DFT results

## amorphous TiO2 with 4.1 OH/nm², H2 adsorbed on a full inhibitor layer of butylphosphonic acid (bound by BuPO3H2 + OH* → PC4H10O3* + H2O; 3.4 per nm²), 1.46 nm² supercell, gas pressure 10 Pa
transition-state theory on r2SCAN+rVV10 results
remark: this method missed its lab check on layers' densities and losses; one patch of a glass that a learned potential made
base-10 logarithm of the equilibrium fractional coverage of the intact adsorbate at 250 °C, without reactions: -6.9

## amorphous Ta2O5 with 4.7 OH/nm², MoCl5 adsorbed on a full inhibitor layer of ethanol (bound by EtOH + OH* → C2H5O* + H2O; 4.7 per nm²), less one molecule per cell,, 1.27 nm² supercell, gas pressure 10 Pa
transition-state theory on rev-vdW-DF2//r2SCAN+rVV10 results
remark: not checked against measurements; it binds more strongly between the inhibitors; one patch of a glass that a learned potential made; rates may be too high at low temperature; the slab has a lower form; with estimated vibrations
base-10 logarithm of the equilibrium fractional coverage of the intact adsorbate at 400 °C, without reactions: -6.9

## clean Cu(111), tricarbonyl(trimethylenemethane)ruthenium adsorbed on a full inhibitor layer of hexafluoroacetylacetone (enol) (bound by Hhfac → C5HO2F6* + ½ H2; 2.7 per nm²), less one molecule per cell,, 1.48 nm² supercell, gas pressure 10 Pa
transition-state theory on r2SCAN+rVV10 results
remark: not checked against measurements; the inhibitors move aside, over an unknown barrier; with estimated vibrations
base-10 logarithm of the equilibrium fractional coverage of the intact adsorbate at 250 °C, without reactions: -0.8

## bare TiN(100), tricarbonyl(1,3-cyclohexadiene)ruthenium adsorbed on a full inhibitor layer of acetylacetone (enol) (bound by Hacac → C5H7O2* + ½ H2; 3.4 per nm²), 1.78 nm² cell, gas at 10 Pa
transition-state theory on optB88-vdW//r2SCAN+rVV10 results
remark: not checked against measurements; its electronic state is in doubt; with estimated vibrations
base-10 logarithm of the equilibrium fractional coverage of the intact adsorbate at 250 °C, without reactions: -8.5

## clean Mo(110), (tert-butylimido)tris(dimethylamido)tantalum adsorbed, 1.12 nm² supercell, gas pressure 10 Pa
transition-state theory on rev-vdW-DF2//r2SCAN+rVV10 results
remark: this method missed its lab check on desorption
base-10 logarithm of the equilibrium fractional coverage of the intact adsorbate at 250 °C, without reactions: 0.0

## clean W(110), bis(cyclopentadienyl)dimethylhafnium adsorbed on a full inhibitor layer of pyridine (bound by pyridine → C5H4N* + ½ H2; 4.7 per nm²), less one molecule per cell,, 1.48 nm² supercell, gas pressure 10 Pa
transition-state theory on rev-vdW-DF2//r2SCAN+rVV10 results
remark: not checked against measurements; with estimated vibrations
base-10 logarithm of the equilibrium fractional coverage of the intact adsorbate at 250 °C, without reactions: -4.8

## amorphous SiO2 with 4.1 OH per nm², RuO4 adsorbed on a full inhibitor layer of methanesulfonic acid (bound by MeSO3H + OH* → CH3SO3* + H2O; 3.4 per nm²), less one molecule per cell,, 1.45 nm² cell, gas at 10 Pa
transition-state theory on HSE06-D3(BJ)//r2SCAN+rVV10 results
remark: not checked against measurements; one patch of a glass that a learned potential made; the slab has a lower form; with estimated vibrations
base-10 logarithm of the equilibrium fractional coverage of the intact adsorbate at 250 °C, without reactions: -6.1

## amorphous Al2O3 with 7.2 OH per nm², Mo(CO)6 adsorbed on a full inhibitor layer of 2,2,6,6-tetramethyl-3,5-heptanedione (enol) (bound by Hthd + OH* → C11H19O2* + H2O; 1.8 per nm²), less one molecule per cell,, 1.11 nm² cell, gas at 10 Pa
transition-state theory on optB88-vdW//r2SCAN+rVV10 results
remark: not checked against measurements; one patch of a glass that a learned potential made; the slab has a lower form; with estimated vibrations
base-10 logarithm of the equilibrium fractional coverage of the intact adsorbate at 250 °C, without reactions: -4.8

## clean Ru(0001), MoO2Cl2 adsorbed on a full inhibitor layer of butanethiol (bound by BuSH → C4H9S* + ½ H2; 5.7 per nm²), less one molecule per cell,, 1.57 nm² supercell, gas pressure 10 Pa
transition-state theory on optB88-vdW//r2SCAN+rVV10 results
remark: not checked against measurements; it binds more strongly between the inhibitors; the adsorbed precursor is ionized, so this holds only at about one per cell; with estimated vibrations
base-10 logarithm of the equilibrium fractional coverage of the intact adsorbate at 400 °C, without reactions: -5.4

## NH2/NH-terminated amorphous Si3N4 (4.3 NH2/nm², 4.3 NH/nm²), Mo(CO)6 adsorbed on a full inhibitor layer of 1,2,4-triazole (bound by triazole + NH2* → C2H2N3* + NH3; 3.4 per nm²), 1.16 nm² supercell, gas pressure 10 Pa
transition-state theory on r2SCAN+rVV10 results
remark: not checked against measurements; one patch of a glass that a learned potential made; the slab has a lower form; with estimated vibrations
base-10 logarithm of the equilibrium fractional coverage of the intact adsorbate at 250 °C, without reactions: -7.0

## amorphous Si2N2O with 1.7 NH2, 3.4 OH and 3.4 NH per nm², SnCl4 adsorbed, 1.18 nm² cell, gas at 10 Pa
transition-state theory on r2SCAN+rVV10 results
remark: not checked against measurements; one patch of a glass that a learned potential made; the slab has a lower form
base-10 logarithm of the equilibrium fractional coverage of the intact adsorbate at 250 °C, without reactions: -2.1

## OH-terminated a-WO3 (4.1 OH/nm²) as a model for tungsten native oxide, tetrakis(dimethylamido)hafnium adsorbed on a full inhibitor layer of trimethoxy(propyl)silane (bound by Si(nPr)(OMe)3 + H* → SiC5H13O2* + CH4O; 2.0 per nm²), 1.46 nm² supercell, gas pressure 10 Pa
transition-state theory on HSE06-D3(BJ)//r2SCAN+rVV10 results
remark: not checked against measurements; its electronic state is in doubt; may be too low, as electrons probably enter the slab's coarsely sampled conduction band; one patch of a glass that a learned potential made; the adsorbed precursor has a lower state, perhaps behind a barrier; with estimated vibrations
base-10 logarithm of the equilibrium fractional coverage of the intact adsorbate at 250 °C, without reactions: -15.6

## bare Pt(111), MoCl5 adsorbed on a full inhibitor layer of acetylacetone (enol) (bound by Hacac → C5H7O2* + ½ H2; 2.4 per nm²), 1.67 nm² cell, gas at 10 Pa
transition-state theory on optB88-vdW//r2SCAN+rVV10 results
remark: not checked against measurements; with estimated vibrations
base-10 logarithm of the equilibrium fractional coverage of the intact adsorbate at 400 °C, without reactions: -7.9

## amorphous MoO3 slab with a surface OH density of 4.1 per nm², modeling the native oxide on molybdenum, pyridine adsorbed, 1.46 nm² supercell, gas pressure 10 Pa
transition-state theory on r2SCAN+rVV10 results
remark: not checked against measurements; one patch of a glass that a learned potential made
base-10 logarithm of the equilibrium fractional coverage of the intact adsorbate at 250 °C, without reactions: -5.7

## amorphous HfO2 with 6.7 OH/nm², HfI4 adsorbed on a full inhibitor layer of butanethiol (bound by BuSH + OH* → C4H9S* + H2O; 3.3 per nm²), 1.19 nm² supercell, gas pressure 10 Pa
transition-state theory on ωB97M-V//r2SCAN+rVV10 results
remark: not checked against measurements; one patch of a glass that a learned potential made; with estimated vibrations
base-10 logarithm of the equilibrium fractional coverage of the intact adsorbate at 250 °C, without reactions: -0.2

## disordered RuO2 layer on Ru(0001), with 3.8 OH per nm² (a model of ruthenium's native oxide), tricarbonyl(trimethylenemethane)ruthenium adsorbed on a full inhibitor layer of bis(dimethylamino)dimethylsilane (bound by SiMe2(NMe2)2 + H* → SiC4H12N* + C2H7N; 1.9 per nm²), 1.57 nm² cell, gas at 10 Pa
transition-state theory on optB88-vdW//r2SCAN+rVV10 results
remark: not checked against measurements; its electronic state is in doubt; one patch of a glass that a learned potential made; with estimated vibrations
base-10 logarithm of the equilibrium fractional coverage of the intact adsorbate at 250 °C, without reactions: -7.4

## clean Co(0001), HfCl4 adsorbed on a full inhibitor layer of 3-hexyne (bound by hexyne → C6H9* + ½ H2; 3.4 per nm²), 1.47 nm² supercell, gas pressure 10 Pa
transition-state theory on optB88-vdW//r2SCAN+rVV10 results
remark: not checked against measurements; with estimated vibrations
base-10 logarithm of the equilibrium fractional coverage of the intact adsorbate at 250 °C, without reactions: -8.3

## Si(100)-2×1:H, with a single H on every dimer atom, SnCl4 adsorbed, 1.18 nm² supercell, gas pressure 10 Pa
transition-state theory on r2SCAN+rVV10 results
remark: not checked against measurements
base-10 logarithm of the equilibrium fractional coverage of the intact adsorbate at 250 °C, without reactions: -9.3